First-principles data

GdPtHgAg in F-43m; PBE; formation energy per atom: -0.49 eV per atom
V2TaCrC4 (vanadium tantalum chromium carbide) in C2/m; PET-OMat-S (machine-learned potential); formation energy per atom: -0.32 eV per atom